Simulation summary

Calculations on the gas-phase reaction Ta(SiH3)Cl4 → Ta(SiH3)Cl3 + Cl with ωB97M(2)//PBE0-D3(BJ) yield a bond dissociation energy at 298 K (as an enthalpy) of 378.1 kJ mol⁻¹.
With r2SCAN+rVV10, we obtain for the reaction Ru(tmm)(CO)3 → C7H5O3Ru* + H* (by C-H scission; Ru(tmm)(CO)3 = tricarbonyl(trimethylenemethane)ruthenium) at a full inhibitor layer of ethanol (bound by EtOH → C2H5O* + ½ H2; 5.7 per nm²) on clean (0001) surface of ruthenium (1.57 nm² supercell) (remark: not checked against measurements; an unconfirmed saddle; the inhibitors move aside, over an unknown barrier) an energy of the transition state with respect to the separated reactants of 0.71 eV, an E_a from the adsorbed state of 1.18 eV and a change in transition-state energy due to the inhibitor (inhibited − uninhibited, most favorable site on each) of 4.34 eV.
Calculations on zinc blende AlN doped with 33.3% Sc on the cation sites (stress-free, Al32Sc16N48 SQS supercell, one configuration) with r2SCAN+rVV10 (remark: not checked against measurements) yield an energy referenced to the wurtzite polymorph of 49.6 meV per formula unit.
Calculations on wurtzite Al0.83Sc0.17N with La on 16.7% of the cation sites (stress-free, one quasi-random Al32Sc8La8N48 cell, uniform polarization reversal through the layered hexagonal structure) with r2SCAN+rVV10 (remark: not checked against measurements) yield an energy barrier for polarization reversal of 216.7 meV per formula unit, a ΔE between final and initial polarization states, E_final − E_initial, with dopants kept on their original sites of -22.8 meV per formula unit and a P_s = ΔP/2 along the c axis of 108.7 μC/cm².
Calculations on Al at the Σ3(112)[1-10] symmetric tilt GB in fcc Ir (taking the place of iridium atoms, 1.38 solute atoms per square nanometre) with LAK + Landauer transport (remark: the same calculation in r2SCAN missed its lab check on pure metals' clean boundaries; may not be converged) yield an added area-specific resistance vs. the undoped boundary of 0.082 fΩ m², a resistance-area product of 0.685 fΩ m², a R̄ of 57.3 % and a Landauer–Büttiker conductance per unit area of 0.8369 ×10¹⁵ S/m².
With r2SCAN ΔSCF, we obtain for Mg on Si's site next to S on O's site in α-quartz SiO2 (space group P3221) (charge -2, atom: O with 1 Si at 1.56 Å and 1 Mg at 1.89 Å, 1.9 Å from the defect) (remark: such values missed their lab check) an O 1s BE shift vs. pristine crystal of -4.22 eV, an initial-state contribution to the O 1s core-level shift relative to the perfect crystal of -3.90 eV and a final-state contribution to the O 1s core-level shift relative to the perfect crystal of -0.32 eV.
With RPBE, we obtain for 6-atom manganese cluster on the (110) surface of tungsten (putative global minimum, unreacted with the surface) (remark: the same calculation in r2SCAN+rVV10 missed its lab check) an E_b/n relative to isolated adatoms (positive = attractive) of 0.26 eV, a detachment energy of one atom to an isolated adatom of 0.42 eV, an energy released per atom on forming the adsorbed cluster from free gas-phase atoms (positive if exothermic) of 3.31 eV, a fragmentation energy into adsorbed clusters of 4 and 2 atoms of 0.64 eV and a fragmentation energy into adsorbed clusters of 3 and 3 atoms of 0.64 eV.
With RPBE//r2SCAN+rVV10, we obtain for fluorinated monoclinic ZrO2(001) with 7.5 bridging F/nm², after adsorption of 5.6 HF/nm² (1.07 nm² surface cell) (remark: a rebuilt layer, which a real surface needn't reach) a shift of the vacuum level from the unmodified surface, relative to the potential deep in the slab of -0.03 eV.